When the (110) surface of chalcopyrite MgSiAs2 (I-42d) (10.5 Å film) is calculated with LDA (remark: doubtful: it includes the strain energy of another functional's geometry), the surface energy per unit area is 0.81 J m-2. We ran AM05 on lead incorporated on the scandium sublattice (Pb_Sc) (site 1 of 2) in Sc2GaAlO6 (scandium gallium aluminum oxide) (R3) (1 out of 8) (remark: doubtful: it includes the strain energy of another functional's geometry) and found that its substitutional energy is 7.94 eV. When a neutral Nb-on-Sr antisite (site 1 of 2) in Sr3Nb2TiO9 (P-3m1) (30-atom cell, from the pure elements) is calculated with GGA-PBEsol, the defect formation enthalpy ΔHf is 6.36 eV. We ran LDA+SOC on the (0001) surface plane of dhcp Pd (4.5 Å thick) and found that its electronic DOS in a window of about ±0.2 eV centered on the Fermi energy is 2.269 states/eV per atom. We ran HSE06@PBE on a sheet of Mg2Br3Cl and found that its EA is 2.77 eV. When a neutral Ga-on-Al antisite (10-fold site) in PdGa2Al2Ge (R3m) (24-atom cell, from the pure elements) is calculated with PET-OMAD-S (machine-learned potential), the defect formation enthalpy ΔHf is 0.25 eV. We ran LDA on the (11-20) surface plane of InAlSb2 (indium aluminum antimonide) (P3m1) (4.5 Å thick) and found that its EA is 3.92 eV. We ran GGA-PBEsol on Al substituting for Si in ZnSiSb2 (R3m) (1 in 13) and found that its electronic DOS in a window of about ±0.4 eV centered on the Fermi energy is 0.217 states/eV per atom. We ran HSE on VF3 (vanadium fluoride) (R-3c) and found that its magnetic moment is 0.50 μB/atom. We ran GGA-PBE on a neutral Mg-on-Pb antisite in MgYAuPb (I-4m2) (under -1% of biaxial strain in the (001) plane, 32-atom cell, from the pure elements) and found that its defect formation enthalpy ΔHf is -0.03 eV. When a neutral missing sulfur atom (v_S) in a sheet of WMo2S6 (tungsten molybdenum sulfide) (36-site supercell) is calculated with rev-vdW-DF2, the ionization potential (IP) is 5.98 eV. We ran PBE+D3 on the (010) surface plane of Ag2O3 (silver oxide) (Fdd2) (9.7 Å thick) and found that its EA is 6.74 eV. When the (11-20) surface plane of CuPt-ordered Ga2AsSb (6.2 Å thick) is calculated with PET-MAD-S 1.6 (machine-learned potential), the surface energy per unit area is 0.60 J m-2. When the (11-20) surface plane of ScAlN2 (scandium aluminum nitride) (R3m) (8.1 Å thick) is calculated with vdW-DF-cx, the ionization potential (IP) is 4.01 eV. We ran rSCAN on a neutral missing sulfur atom (v_S) in a sheet of WSSe (36-site supercell) (remark: doubtful) and found that its ionization potential (IP) is 5.94 eV. We ran PET-OMAD-S (machine-learned potential) on Ti2Hf2C3N (R3m) and found that its VRH shear modulus G is 169.5 GPa, its E_Hill is 411.8 GPa, its C11 is 460.6 GPa, its C12 is 128.5 GPa, its C13 is 136.8 GPa and its C33 is 436.9 GPa. When Sn3In3Au3Pd5Cd (P31m) (large pair separation) is calculated with r²SCAN, the electronic DOS in a window of about ±0.4 eV centered on the Fermi energy is 0.325 states/eV per atom. When a neutral indium antisite on the aluminum site (In_Al) in InGaAl2N4 (indium gallium aluminum nitride) (P-42m) (32-site supercell) is calculated with GGA-PBEsol, the mean outward NN displacement Δr around the defect is 0.209 Å and the largest displacement of a host atom is 0.209 Å. We ran MACE-MPA-0 (machine-learned potential) on Zn2CdHgS4 (zinc cadmium mercury sulfide) (P-42m) and found that its volume per atom is 23.2 Å³/atom. When IrPt2Ni5Si4 (iridium platinum nickel silicide) (P3m1) is calculated with SevenNet-0 (machine-learned potential), the enthalpy of formation is -0.52 eV atom⁻¹. When a neutral missing arsenic atom (v_As) in PdAs2 (palladium arsenide) (I4/mmm) (27-atom cell, As-rich growth conditions) is calculated with PET-OMAD-S (machine-learned potential) (remark: doubtful: it includes the strain energy of another functional's geometry), the defect formation enthalpy ΔHf is -0.05 eV. When a (100) film of HfO2 (about 12 Å thick) is calculated with WC, the calculated Eg (direct) is 3.902 eV. We ran r²SCAN on vanadium incorporated on the zirconium sublattice in HfZrN2 (hafnium zirconium nitride) (P-6m2) (1 out of 9) and found that its lattice parameter a is 3.140 Å, its cell length c is 5.445 Å, its average distance from the dopant site to its 6 nearest neighbors is 2.233 Å and its ΔV_atom/V_atom is -1.409 %. When Ga2O3 (gallium oxide) (R-3) is calculated with HSEsol, the calculated band gap is 4.44 eV. Experiment gives Ga2O3 (β, C2/m) a band gap of 4.8 eV (298 K).